Calculated properties

compound	space group	system	theory	remark	result
AuAl2 (purple gold)	Fm-3m	Al-site Os (Os_Al)	r2SCAN	not checked against measurements	dissolution energy of Os with elemental bulk Os and Al as reference states 3.07 eV
α-aluminum oxide	-	Al-site Au (Au_Al), charge +1, spin 1/2, about C1 symmetry, nucleus: O with 3 Al at 1.86 to 2.00 Å and 1 Au at 1.97 Å, 1.97 Å from the atom with the most spin	HSE06	-	¹⁷O A_iso -10.4 MHz; ¹⁷O anisotropic hfi parameter (A∥ − a)/2 -4.90 MHz; e²qQ/h for ¹⁷O -7.74 MHz; electric field gradient asymmetry parameter 0.41; net spin within the atom's Voronoi cell 0.023 electrons; s contribution to the site's PAW-sphere spin magnetisation 0.001 electrons
interstitial hydrogen in amorphous indium gallium zinc oxide (In:Ga:Zn = 4:2:3)	-	168-atom supercell, sample 1	HSE06 + transition-state theory with r²SCAN prefactors	a learned potential made the glass; the activation energy is too high, to judge by measurements	Arrhenius pre-exponential of the diffusivity as log10(D0 in cm²/s), q = +1, T = 100–400 °C -0.2
hydroxylated h-La2O3(0001) with 10.0 OH nm⁻²	-	surface O atom (bonded to H and 3 La; 0.3 Å below the adsorbate-free surface's top heavy atom) beside the adsorbed product of the step O-H* + TaCl5 → O-TaCl4* + HCl, 0.83 nm⁻² coverage	r²SCAN ΔSCF on r²SCAN+rVV10 geometries	its lab check passed, but had no case like this; one of several forms of this termination; the surface is metastable, as it has a lower form; the substrate's O line converged slowly; the product may have lower forms; a little less sure, as it converged slowly	EB(O 1s) − EB(substrate O 1s) 2.10 eV; final-state component of the O 1s CLS (referenced to the substrate line) 1.28 eV
amorphous indium gallium zinc oxide with an atomic ratio of In:Ga:Zn = 2:3:1	-	Ga atom (bonded to 4 O at 1.78 to 1.87 Å), quenched structure 4, no defects	r2SCAN	such values missed their lab check; a learned potential made the glass	nuclear quadrupole coupling constant C_Q of ⁷¹Ga -15.5 MHz; quadrupolar asymmetry parameter ηQ 0.28
amorphous indium gallium zinc oxide with an atomic ratio of In:Ga:Zn = 2:1:3	-	O atom (bonded to 2 In and 1 Zn; 3.11 Å from the defect) at an O vacancy (charge 0; the missing O was bonded to 3 In; nearest metals In at 1.9 Å, In at 2.0 Å, In at 2.6 Å, Ga at 2.7 Å and Ga at 3.2 Å)	r2SCAN	not checked against measurements; a learned potential made the glass; with the core hole its sign may differ	O 1s binding energy shift in the initial-state approximation, relative to the O mean in the pristine film -0.64 eV; initial-state O 1s core-level binding energy shift relative to the same atom in the defect-free structure -0.12 eV
ordered In0.125Al0.875N	Cm	interstitial Si atom (Si_i), atomically ordered alloy	HSE06	a lower state may be missing; not converged with the cell's size; the host's gap may be too narrow; this method missed its lab check	acceptor level (0/-) below Ec 0.93 eV
As-dimer-terminated GaAs(100)-(2×2) with one H per dimer	-	etch step *Ga + *AsH + HF(g) + H2O(g) → *Ga-F + *AsH-H + H2O(g) (HF splitting its H-F bond over Ga and AsH, with H2O as the proton's relay), simulation cell with a 1.28 nm² cross-section parallel to the surface	rev-vdW-DF2//r²SCAN+rVV10	not checked against measurements	intrinsic activation energy (relative to the adsorbed reactant) 0.97 eV; energy of the transition state relative to the isolated reactants 0.14 eV; reverse barrier from the adsorbed products 0.47 eV
gas-phase conversion of Ti(CH3)Cl3 to Ti(CH3O)Cl3 via protonolysis by CH3OH with release of CH4	-	-	ωB97X-D3(BJ)	-	molar activation entropy from infinitely separated reactants along the singlet reaction path at 1 bar and 298 K -165.5 J/(mol K); zero-point vibrational energy contribution to the enthalpy of activation from separated reactants along the singlet path -2.4 kJ/mol
amorphous Ga-Zn oxide (Ga:Zn = 5:1)	-	Ga atom (bonded to 5 O; 3.22 Å from the defect) at an O vacancy (charge +2; the missing O was bonded to 3 Ga; nearest metals Ga at 1.7 Å, Ga at 2.4 Å, Ga at 2.7 Å, Ga at 2.9 Å and Ga at 3.2 Å)	HSE06 on r²SCAN geometries	such values missed their lab check; a learned potential made the glass	nuclear quadrupole coupling constant C_Q of ⁷¹Ga 15.9 MHz
glassy Ga2O3	-	O atom (bonded to 3 Ga; 3.23 Å from the defect) at interstitial H (charge -1; as H on metal; nearest metals Ga at 1.6 Å, Ga at 1.8 Å, Ga at 3.3 Å, Ga at 3.3 Å and Ga at 3.4 Å)	LAK on r²SCAN geometries	such values missed their lab check; a learned potential made the glass; usually not the lowest form at this charge	¹⁷O NMR quadrupolar coupling parameter C_Q 3.04 MHz
bare Mo(110) surface	-	O atom (in C11H10Co2O5; bonded to C) of the adsorbed product of the step CCTBA → CO* + C11H10Co2O5* (CCTBA dissociates at its Co-C bond), 0.89 nm⁻² coverage	r²SCAN+rVV10	the product may have lower forms	r(O-C) 1.14 Å; perpendicular height above the outermost heavy atom of the adsorbate-free substrate 4.5 Å
reaction Zr(CH3O)(MeCp)(CH3)* → Zr(MeCp)(CH3)* + CH3O* on Al-terminated D023-ZrAl3(110)	-	-	rev-vdW-DF2	this method puts whole depositions too far uphill	ΔrE for separately adsorbed species -0.27 eV
EtSH adsorbed on bare 4H-SiC(11-20)	-	coverage 0.93 per nm², intact	RPBE-D3//r²SCAN+rVV10	the same calculation in r2SCAN+rVV10 missed its lab check; at best metastable, as a reacted form is lower in r2SCAN+rVV10	adsorption energy, defined as E(adsorbate/surface) − E(surface) − E(free adsorbate) -1.45 eV
gas-phase intermediate on the protolysis route from PtF6 + HI to PtF5I + HF	-	triplet, whose only reacting bonds are the old Pt-F and the new H-F	ωB97X-D3(BJ)	-	F–H Mayer BO (additional inter-reactant bond) 0.14; Hirshfeld charge of the first reactant fragment -0.64 e; net spin population on the first reactant fragment 0.38
reaction Ru(C2H5)(Cp)* → Ru(C2H5)* + (Cp)* on Ru(10-15)	-	-	harmonic transition-state theory on r²SCAN+rVV10//rev-vdW-DF2	the same calculation in rev-vdW-DF2 missed its lab check on barriers; an adsorbate's ring lies on the surface, and has nearly left its metal	200 °C forward rate constant, log10(k/s⁻¹) 11.2; 300 °C forward rate constant, log10(k/s⁻¹) 11.5; 400 °C forward rate constant, log10(k/s⁻¹) 11.8
gas-phase conversion of SiCl(CH3)2(NH2) to SiCl(CH3)(NH2)2 via protonolysis by NH3 with release of CH4	-	-	transition-state theory with Eckart tunneling on PW6B95-D3(BJ)//ωB97X-D3(BJ)	the same calculation in ωB97M-V missed its lab check on rates	decadic logarithm of the reaction rate constant in cm³ per molecule per second at 100 °C in the high-pressure limit -37.5; decadic logarithm of the reaction rate constant in cm³ per molecule per second at 200 °C in the high-pressure limit -32.7; decadic logarithm of the reaction rate constant in cm³ per molecule per second at 300 °C in the high-pressure limit -29.5; decadic logarithm of the reaction rate constant in cm³ per molecule per second at 400 °C in the high-pressure limit -27.1
AlSb (aluminum antimonide)	F-43m	Ge on Al's site at the Sb core of the 30° Shockley partial, Burgers vector 1/6⟨112⟩, line along ⟨110⟩, glide plane (111), core structure: glide set, with its core atoms paired along the line, one defect per 17.5 Å of line	r2SCAN	not checked against measurements	charge transition level ε(+1/0) in the bulk, relative to the VBM 0.94 eV; charge transition level ε(0/-1) in the bulk, relative to the VBM 1.29 eV
monoclinic hafnia	-	C-S pair (C_O–S_O), charge -1, spin 1/2, on the O site with 4 Hf at a mean 2.20 Å and the O site with 3 Hf at a mean 2.08 Å, about C1 symmetry, nucleus: Hf with 5 O at 2.04 to 2.35 Å, 1 C at 2.17 Å and 1 S at 2.54 Å, 2.17 Å from the atom with the most spin	HSE06	this charge is never the stable one	net spin within the atom's Voronoi cell 0.021 electrons; p-orbital spin population in the atom's PAW sphere 0.001 electrons; d-projected spin magnetization within the atom's PAW sphere 0.019 electrons
aqueous cleavage of the Si-H bond of SiH(CH3)2-H (a cluster model of hydrogen-rich SiC or SiCO) by HF	-	3 extra explicit H2O, [etchant] = 1 M, direct route, no adduct	LC-ωPBE-D3(BJ)/SMD//B3LYP-D4	this method missed its lab check	ΔG(separated reactants → reactant complex) at 25 °C 30.9 kJ/mol; activation free energy ΔG‡ for Si–H scission with Si–F bond formation and 4 H transfers at 25 °C (referenced to infinitely separated reactants) 108.2 kJ/mol; Gibbs free energy of the product complex relative to the separated reactants at 25 °C -59.3 kJ/mol
rhombohedral LaAlO3	R-3c	N on O's site, net spin 1 μB at charge 0 and 0 μB at charge -1	DD-r²SCAN	-	mass-weighted atomic displacement between the relaxed 0 and -1 charge states 2.57 amu^½ Å; peak atomic displacement for the 0/-1 charge-state pair 0.11 Å
a shorted capacitor of polar (Pca21) Hf0.5Zr0.5O2 (001) between Ti-ended TiN(111) electrodes	-	8 cation planes thick, ordered alloy, rock-salt TiN strained to fit the film, abrupt single-domain model, polarization counted from cubic fluorite, polarized from bottom to top, with one added O atom between cation planes 1 and 2 from the bottom, one per 79 Å², neutral cell, planes counted from the interface that the polarization points away from	r²SCAN+rVV10	not checked against measurements; the film became distorted at an interface	plane-resolved DOS at E = EF in cation plane no. 1 0.11 per eV per cation; plane-resolved DOS at E = EF in cation plane no. 2 0.0058 per eV per cation; plane-resolved DOS at E = EF in cation plane no. 3 0.00074 per eV per cation; plane-resolved DOS at E = EF in cation plane no. 4 7.6e-05 per eV per cation; plane-resolved DOS at E = EF in cation plane no. 5 0.00041 per eV per cation; plane-resolved DOS at E = EF in cation plane no. 6 0.0072 per eV per cation
bond cleavage in adsorbed SiHCl2 yielding SiCl2* + H* on the Mo/Si termination of tetragonal MoSi2(110)	-	-	rev-vdW-DF2	not checked against measurements	ΔrE for separately adsorbed species 0.10 eV
outward diffusion of O at the N-terminated ε-TaN(10-11) surface	-	θ_O = 1.2 nm⁻², IS: lowest subsurface minimum at depth ≤ 2.15 Å, FS: lowest on-surface minimum	RPBE on rescaled rev-vdW-DF2 geometries	not checked against measurements; metastable, as a structure with a displaced host atom lies lower	ZPE-uncorrected overall barrier 0.02 eV
a C dangling bond (backed by three Si) with As in place of the C near the interface of SiO2 on the polar faces of 4H-SiC	-	1.0 Å into the 4H-SiC from interface 2, the C face, (000-1), of 4H-SiC against SiO2	r2SCAN	one site in one model; shallow levels aren't counted	q (stable for all EF in the 4H-SiC gap) 0.00 e
wz-GaN:Li,Ta with 16.7% Li and 16.7% Ta as percentages of all cation sites	-	fully relaxed, single Ga32Li8Ta8N48 SQS	HSE06 on r²SCAN+rVV10 geometries	this method missed its lab check	calculated E_gap (counting any defect levels) 1.35 eV
CH3NC(CH3)NCH2 elimination step Cu(CH3NC(CH3)NCH2)* ⟶ Cu* + CH3NC(CH3)NCH2* on an η2-CuAl(001) slab with mixed Al/Cu termination (lattice axes b < c < a)	-	-	RPBE//rev-vdW-DF2	-	forward barrier Ea,fwd, referenced to the adsorbed reactant 0.51 eV
silyl-transfer reaction WOF4 + Si2Cl6 → WO(SiCl3)F3 + SiCl3F in the gas phase	-	-	ωB97X-D3(BJ)	-	reacting W-F bond length in reactant 1 1.85 Å; BO_Mayer(W–F) of the reacting bond in reactant 1 1.02; Hirshfeld stockholder charge of the first reactant's tungsten atom 1.01 e; d(Si–Si) of the reacting bond in the second reactant 2.31 Å; Mayer bond order of the reacting Si–Si bond in the second reactant 0.90; Hirshfeld atomic charge of Si at the reaction center in reactant 2 0.24 e
O_i defect in amorphous In-Zn oxide, cation ratio In:Zn = 1:2	-	Fermi energy at EC, chemical potential set by ½O2	HSE06	a learned potential made the glass; not checked against measurements, and a related check on crystals missed	σ(E_f) over sites, q = -2 0.38 eV
CH2CHCO(ads) → CHCHCO(ads) + H(ads) on the Ni(111) surface	-	-	rev-vdW-DF2	this method missed its lab check	forward barrier Ea,fwd, referenced to the adsorbed reactant 0.45 eV
amorphous In-Ga-Zn oxide (In:Ga:Zn = 10:1:1)	-	O atom (bonded to 2 In and 2 Zn; 3.11 Å from the defect) at interstitial H (charge -1; as H on metal; nearest metals In at 1.9 Å, In at 2.1 Å, Ga at 2.3 Å, Ga at 2.6 Å and In at 2.8 Å)	HSE06 on r²SCAN geometries	such values missed their lab check; a learned potential made the glass; usually not the lowest form at this charge; the sign means little, as η is near 1	¹⁷O NMR quadrupolar coupling parameter C_Q 3.14 MHz
an intermediate of the gas-phase silylation Rh(EtCp)(cod) + SiH4 → Rh(SiH3)(cod) + EtCpH	-	singlet, whose only reacting bonds are the old Rh-C and the new Rh-Si; EtCpH: 1-ethylcyclopentadiene, cod: 1,5-cyclooctadiene	ωB97X-D3(BJ)	-	Rh-C bond length (bond that breaks during the reaction) 2.19 Å; rhodium-carbon bond order from Mayer analysis for the bond that the reaction breaks 1.80; H-Si bond length (bond that breaks during the reaction) 2.14 Å; hydrogen-silicon bond order from Mayer analysis for the bond that the reaction breaks 0.20; Rh-Si bond distance (bond that forms during the reaction) 2.29 Å; Mayer bond order of the Rh–Si bond formed in the reaction 0.85